Calculated properties

Within ωB97X-D3(BJ), the transition state of the gas-phase abstraction V(N(CH3)2)4 + H → V(CH3NCH2)(N(CH3)2)3 + H2 (reaction in the triplet state) is found to have a breaking carbon–hydrogen bond distance of 1.24 Å, a Mayer bond order for the C-H bond being cleaved of 0.64, an interatomic distance of the nascent H-H bond of 1.10 Å and a MBO(H–H) for the bond being formed of 0.31.
Within r²SCAN, Ti-substituted ZnO (P63mc, Zn-site dopant fraction 6.25%, dopant concentration 2.6×10²¹ cm⁻³) (dopants neutral and periodically arranged, cell fixed at undoped r2SCAN, Wyckoff site symmetry m, no SOC) (remark: not checked against measurements; another form is close in energy, and other methods may prefer it) is found to have an EF relative to the CB edge (undoped host, equal number of excess electrons, jellium countercharge) of 1.785 eV.
the gas-phase protolysis ScBr3 + (CH3)2NNH2 → Sc(CH3N(CH3)NH)Br2 + HBr was studied in collision-limit rate theory on PW6B95-D3(BJ)//ωB97X-D3(BJ) (remark: the same calculation in ωB97M-V missed its lab check on rates; no saddle was found, and the real rate may be far lower; the pair may be trapped as a complex), where its log10 rate constant (upper bound, cm3 molecule-1 s-1, 100 °C, high-P limit) equals -12.1, its log10 rate constant (upper bound, cm3 molecule-1 s-1, 200 °C, high-P limit) equals -11.8, its log10 rate constant (upper bound, cm3 molecule-1 s-1, 300 °C, high-P limit) equals -11.5 and its log10 rate constant (upper bound, cm3 molecule-1 s-1, 400 °C, high-P limit) equals -11.3.
A surface Cu atom (bonded to 8 Cu, and to 2 C of the adsorbate; 0.1 Å above the adsorbate-free surface's top heavy atom; one of 2 alike) beside reacted MgCp2 (split into C5H5Mg (on Cu) and C5H5 (on Cu)) on clean Cu(100) surface (adsorbed at a surface density of 0.99 × 10¹⁴ per cm²) was studied in r2SCAN ΔSCF on r2SCAN+rVV10 geometries (remark: its lab check passed, but had no case like this; other products may be lower), where its Cu 2p3/2 binding energy (referenced to the Fermi level, calibrated to one measured line) equals 932.66 eV, its Cu 2p3/2 binding energy shift relative to the substrate peak equals -0.15 eV, its initial-state contribution to the Cu 2p3/2 core-level shift relative to the substrate peak equals -0.32 eV and its final-state component of the Cu 2p3/2 CLS (referenced to the substrate line) equals 0.17 eV.
the reaction ZrCp2Cl2* + Al(N(CH3)2)2* → ZrCp2Cl* + Al(N(CH3)2)2Cl* on Al-terminated D023-ZrAl3(110) was studied in rev-vdW-DF2 (remark: this method missed its lab check), where its Ea relative to separately adsorbed reactants equals 0.52 eV.
Within r²SCAN, interstitial hydrogen in amorphous indium tungsten oxide (In:W = 14:1) (q = -1, H–In = 1.77 and 1.99 Å, nearest O at 2.54 Å from H) (remark: a learned potential made the glass; this method's wavenumbers just missed their lab check) is found to have a highest H vibrational frequency in the harmonic approximation of 1741 cm⁻¹ and a net charge on H by Bader partitioning of -0.43 e.
Within HSE06, an N dangling bond (backed by two Al and one Ga) with added F near the interface of Si3N4 on the polar faces of Al0.25Ga0.75N (1.0 Å into the Al0.25Ga0.75N from interface 2, the N face, (000-1), of Al0.25Ga0.75N against Si3N4) (remark: one site in one model; the site was built around H, so may be tight; a lower structure may be missing; the passivant doesn't stay bonded at the defect; the defect moves or rebonds away from this site; its depth differs with its charge; not checked against measurements) is found to have a passivation reaction energy relative to F2 molecules, with the Fermi level at Al0.25Ga0.75N midgap (negative if exothermic) of -1.96 eV and a passivation energy using HF, liberating 1/2 H2, negative when exothermic, with EF at gap centre of Al0.25Ga0.75N of 0.95 eV.
Within r2SCAN+rVV10, the band of the skeletal bend at CH bonded to two C and Ru (mixed with the antisymmetric Ru-C stretch of CH bonded to two C and Ru; the lower in wavenumber of 2 such; one mode per cell) at the reacting site after the step Si-H* + Ru(EtCp)(dmpd) → Si-Ru(EtCp)* + Hdmpd (dmpd = 2,4-dimethylpentadienyl) on H-saturated Si(100)-2×1 (two H per dimer, one on each Si) (cell covering 1.2 square nanometres) (remark: the product may have lower forms) is found to have a proportion of the band due to the named motion of 52 %.
H3PO4 attack on a Sc(OH)2(H2O)-OSc(OH)2(H2O) cluster representing Sc2O3 with Sc–O bond rupture in aqueous medium (plus 3 explicit H2O, etchant conc. 1 M, route beginning with attachment of the incoming group to the metal) was studied in r2SCAN-D4/SMD//B3LYP-D4 (remark: this method missed its lab check; a structure keeps a stray imaginary mode; includes the metal's uptake of water; the metal may hold too few waters; forms with a further bridge, which can be much lower, were left out), where its ΔG of the reactant complex vs. separated reactants (25 °C) equals -120.2 kJ mol⁻¹.
Within ωB97X-D3(BJ), the gas-phase protolysis TaI5 + H2O2 → Ta(OOH)I4 + HI is found to have a reaction entropy ΔSr (298 K, 1 bar) of -12.0 J/(mol K) and a zero-point energy difference (products minus reactants) of -9.0 kJ mol⁻¹.
Within rev-vdW-DF2//r2SCAN+rVV10, the removal of one surface atom as WF5(g) on initially clean W(100) after adsorption of 30.0 F atoms per nm² (simulation cell with a 0.80 nm² cross-section parallel to the surface) (remark: not checked against measurements; a rebuilt layer, which a real surface needn't reach; an upper bound; r2SCAN+rVV10's magnetism here may be an artefact) is found to have an energy required for removal at the least strongly held site found, any ligands being taken from the surface of 1.89 eV.
Within r2SCAN+rVV10, a wurtzite Al0.67Sc0.33N(0001) film sandwiched between Ti-terminated TiN(111) electrodes under short-circuit conditions (8 cation planes thick, ordered alloy with zigzag chains of the rarer cation, rock-salt TiN strained to fit the film, abrupt single-domain model, with Al in place of all the outermost cations at its top interface, polarized away from the top interface, planes counted from the interface that the polarization points away from) (remark: not checked against measurements; the electrode is strained by up to 5.6%) is found to have a polar cation–anion offset (out of plane, cation plane no. 7) of 0.53 Å and a polar cation–anion offset (out of plane, cation plane no. 8) of 0.57 Å.
gaseous IrH(CO)4 (name: tetracarbonylhydridoiridium) was studied in G0W0@ωB97X-D3(BJ)//ωB97X-D3(BJ) (remark: not checked against measurements), where its IE of occupied level 1, numbered from the top with degenerate levels merged equals 9.0 eV, its IE of occupied level 2, numbered from the top with degenerate levels merged equals 10.9 eV, its IE of occupied level 3, numbered from the top with degenerate levels merged equals 11.9 eV, its IE of occupied level 4, numbered from the top with degenerate levels merged equals 16.0 eV, its IE of occupied level 5, numbered from the top with degenerate levels merged equals 16.3 eV and its IE of occupied level 6, numbered from the top with degenerate levels merged equals 16.7 eV.
Within PBEsol, Ru substituting for Si at the coincidence interface of tetragonal WSi2(110) with Si-terminated 3C-SiC(111) (one solute atom per 0.71 nm², matched at 4:9 surface cells, rotated by 0.2°, SiC strained by -1.7% and -2.5%) (remark: the same calculation in r2SCAN missed its lab check; an idealized interface, with no sites tried inside the SiC) is found to have an effect of solute on work of separation, per solute atom, Rice-Wang (positive = cohesion-enhancing, negative = embrittling), WSi2-side fracture surface carrying the solute of -0.33 eV.
Within ωB97M-V//ωB97X-D3(BJ), the GaBrF2···BBr2F product complex formed by gas-phase ligand exchange between GaF3 and BBr3 (2S+1 = 1) (remark: not checked against measurements) is found to have an enthalpy change from the free reactants at 298 K of -140.6 kJ mol⁻¹.
An N atom (bonded to 3 Ga at 1.84 to 1.85 Å; 0.0 Å from the defect's centre; 0.9 Å into the GaN from the interface at the N face (000-1) of GaN) at an N dangling bond (backed by three Ga) (charge -1; 0.9 Å into the GaN from the interface at the N face (000-1) of GaN) in a stack of GaN with Si3N4 films on its polar faces was studied in HSE06 ΔSCF (remark: atoms' shifts narrowly missed their lab check; one small model of the interface), where its EB(N 1s) − ⟨EB⟩(N 1s inside defect-free GaN) equals -1.63 eV.
AlSb (F-43m) at a substitutional C doping level of 2.7×10²⁰ cm⁻³ (Sb-site dopant fraction x = 1.56%) (non-SOC calculation, ordered array of charge-neutral dopants, undoped r2SCAN+rVV10 cell parameters) was studied in LAK on r2SCAN geometries (remark: not checked against measurements), where its rms hole–defect scattering matrix element of the dopant multiplied by supercell volume Ω, for q = 0.44 Å⁻¹ at 0.16 eV from the valence band maximum equals 13 eV Å³.
Within r2SCAN+rVV10, Al at the Sn site of monolayer SnS in its puckered, phosphorene-type phase (free-standing) (remark: a lower bound, as the guest's own compounds aren't counted; not checked against measurements) is found to have a formation energy of the neutral defect under Sn-rich conditions, with μ_Al referenced to fcc Al of -0.36 eV and a formation energy of the neutral defect under S-rich conditions, with μ_Al referenced to fcc Al of -1.13 eV.
Within ωB97M-V//ωB97X-D3(BJ), the gas-phase ligand exchange SiH3Br + AlH3 → SiH4 + AlH2Br (remark: not checked against measurements) is found to have a ΔrH(298 K) of -77.7 kJ mol⁻¹, a ΔrG(100 °C, 1 bar) of -77.5 kJ mol⁻¹, a ΔrG(200 °C, 1 bar) of -77.4 kJ mol⁻¹, a ΔrG(300 °C, 1 bar) of -77.3 kJ mol⁻¹ and a ΔrG(400 °C, 1 bar) of -77.2 kJ mol⁻¹.
Within HSE06, substitutional chromium on the aluminum site in corundum (Al2O3) (charge +2, spin 1/2, about C1 symmetry, nucleus: Al with 6 O at 1.84 to 1.95 Å, 3.3 Å from the atom with the most spin) is found to have an e²qQ/h of ²⁷Al of 3.04 MHz, a η_EFG of 0.79, a local spin population from Voronoi analysis of 0.004 electrons, a s-orbital spin population in the atom's PAW sphere of 0.001 electrons, a PAW-sphere p spin population of the atom of 0.002 electrons and an integrated d spin density inside the atomic PAW sphere of 0.001 electrons.
Within ωB97M-V/SMD//B3LYP-D4, Si-O bond scission in SiF3-OAl(OH)2(H2O) (Al silicate cluster model) by aqueous F⁻ (3 additional explicit H₂O, etchant at 1 mol L⁻¹, associative reaction path) (remark: this method missed its lab check; the metal has fewer neighbors than in many solids, so may react far more easily than its film; the metal may hold too few waters; forms with a further bridge, which can be much lower, were left out) is found to have a gas-phase electronic contribution to the activation free energy at 25 °C of 1.8 kJ mol⁻¹, a continuum solvation contribution to ΔG‡ at 25 °C of 31.9 kJ mol⁻¹, a ΔZPE‡ at 25 °C of -1.6 kJ mol⁻¹, a thermal enthalpy contribution to the Gibbs free energy of activation at 25 °C of -0.2 kJ mol⁻¹ and a −TΔS contribution to ΔG‡ at 25 °C of -1.3 kJ mol⁻¹.
O in-diffusion at Rh(211) (stepped surface) (weakest-bound atom of a 5.6 atoms/nm² O adlayer (4 per supercell), from its preferred adsorption site to its preferred subsurface site in the top 2.15 Å, others still adsorbed) was studied in rev-vdW-DF2 + harmonic transition-state theory (remark: not checked against measurements), where its log₁₀[k(200 °C)/s⁻¹] equals -13.3, its log₁₀[k(300 °C)/s⁻¹] equals -8.8 and its log₁₀[k(400 °C)/s⁻¹] equals -5.6.
the aqueous conversion of [Cu(NH3)3(H2O)3]³⁺ (octahedral, singlet) to [Cu(NH3)3(H2O)3]³⁺ (octahedral, triplet) was studied in ωB97M-V/SMD//B3LYP-D4 with 12 explicit outer waters and a learned potential's vibrations (remark: not checked against measurements; unsure by about 10 kJ/mol), where its standard Gibbs free energy change at 25 °C equals 14.0 kJ mol⁻¹.
A C atom (bonded to 2 H and C, and to 2 Ru of the surface) of intact adsorbed C2H2 on Ru(0001)-(1×1)-H with H in all fcc hollows (adsorbed at a surface density of 0.99 × 10¹⁴ per cm²) was studied in r2SCAN ΔSCF on r2SCAN+rVV10 geometries (remark: not checked against measurements; at best metastable, as a reacted form is lower; a bond of the surface opens), where its C 1s CLS (ref. C bonded to H and C in gaseous C2H2, work function of the adsorbate-free surface added) equals -2.42 eV, its initial-state part of the C 1s shift (relative to C bonded to H and C in gaseous C2H2, after adding the adsorbate-free surface's work function) equals 1.60 eV and its final-state (screening) part of the C 1s shift (relative to C bonded to H and C in gaseous C2H2, after adding the adsorbate-free surface's work function) equals -4.02 eV.